DFT results

InAl3GaSb5 [Pm]
functional: LDA
energy of mixing from InGa4Sb5 and InAl4Sb5 in the R3m structure: 1.480 meV/atom